Simulation summary

1. Ga₃AlAs₃Sb (Cm, No. 8): HSE06@PBE computed min. direct gap 1.046 eV